First-principles data

crystal & case & theory & remark & Arrhenius activation energy E$_{a}$ with the adsorbed state as initial state, T = 250 °C [eV] & lg(k/s⁻¹) for the reaction starting from the adsorbed state, 250 °C & log10 of the rate constant of the reverse reaction in s⁻¹ at 250 °C & log10 of the reaction probability per surface collision at 250 °C \\
\hline
pristine Ru(0001) & reaction Hf(NMe2)4 → C8H23HfN4* + H* (by C-H scission; Hf(NMe2)4 = tetrakis(dimethylamido)hafnium) at a full inhibitor layer of trimethoxy(propyl)silane (bound by Si(nPr)(OMe)3 → SiC6H15O3* + ½ H2; 1.9 per nm²), less one molecule per cell,, in-plane cell area 1.57 nm², pressure of the gas 10 Pa & transition-state theory on optB88-vdW//r2SCAN+rVV10 & not checked against measurements; an unconfirmed saddle; with estimated vibrations & 0.32 & 10.0 & 5.5 & 0.0 \\
non-crystalline Al$_{2}$O$_{3}$ with 7.2 surface OH groups per square nanometer & reaction Mo(cht)(CO)3 → Mo(cht)(CO)2* + CO (Mo(cht)(CO)3 = tricarbonyl(cycloheptatriene)molybdenum) at a full inhibitor layer of acetylacetone (enol) (bound by Hacac + OH* → C5H7O2* + H2O; 3.6 per nm²), less one molecule per cell,, in-plane cell area 1.11 nm², pressure of the gas 10 Pa & transition-state theory on ωB97M-V//r2SCAN+rVV10 & not checked against measurements; a lower path may exist; an unconfirmed saddle; one patch of a glass that a learned potential made; the slab has a lower form; with estimated vibrations & 2.51 & -12.3 & 9.0 & -23.6 \\
methylated amorphous SiO$_{2}$ with 2.8 Si-CH$_{3}$/nm² and 1.4 OH/nm² (model of SiOCH) & reaction O-H* + Hf(NMe2)4 → O-Hf(NMe2)3* + HNMe2 (Hf(NMe2)4 = tetrakis(dimethylamido)hafnium) at a full inhibitor layer of acetic acid (bound by AcOH + OH* → C2H3O2* + H2O; 0.7 per nm²), in-plane cell area 1.45 nm², pressure of the gas 10 Pa & transition-state theory on HSE06-D3(BJ)//r2SCAN+rVV10 & not checked against measurements; from a constrained structure, not a true saddle; one patch of a glass that a learned potential made; the slab may have a lower form; the top may be a constrained point on the way into the layer; with estimated vibrations & 0.57 & 4.4 & 0.0 & -6.8 \\
non-crystalline HfO$_{2}$ with 6.7 surface OH groups per square nanometer & reaction O-H* + SnCl4 → O-SnCl3* + HCl, in-plane cell area 1.19 nm², pressure of the gas 10 Pa & transition-state theory on optB88-vdW//r2SCAN+rVV10 & r2SCAN+rVV10 missed its lab check on sticking probabilities; a lower path may exist; one patch of a glass that a learned potential made; the saddle may be that of another motion & 1.29 & 1.3 & 12.6 & 0.0 \\